Task: estimate the r2SCAN on HSE06 geometries result for W on Hf's site in HfZrO4 (Pc) (polar orthorhombic phase, Hf and Zr in alternate (001) planes, charge +1, spin 1/2, about C1 symmetry, nucleus: O with 1 W at 1.93 Å, 1 Hf at 2.23 Å and 1 Zr at 2.24 Å, 1.93 Å from the atom with the most spin) (remark: in a test radical the isotropic part was over 25% off the all-electron value).
Answer: ¹⁷O Fermi contact term -4.98 MHz and anisotropic part b of the ¹⁷O hyperfine interaction (A∥ = a_iso + 2b) -9.04 MHz

Task: estimate the PBEsol on r2SCAN+rVV10 geometries result for the TiN/o-HfO2/TiN stack in short circuit ((001)-oriented Pca2_1 film, Ti-terminated (111) electrodes) (8 cation planes thick, rock-salt TiN strained to fit the film, abrupt single-domain model, polarization counted from cubic fluorite, with 1/2 O added for each outermost cation at its top interface, polarized toward the top interface) (remark: the same calculation in HSE06 missed its lab check).
Answer: conduction-band offset from the electrode Fermi level (P away from the interface) 0.90 eV, electron SBH at the interface on the head side of the polarization vector 0.78 eV, hole Schottky barrier height with polarization pointing away from the interface 3.48 eV and φBp at the interface where P points from the film into the electrode 3.59 eV